Rb₃LaCl₆ (space group C2/m), (010)-oriented surface, slab thickness = 8.0 Å; HSE06; surface energy σ 0.12 J m⁻²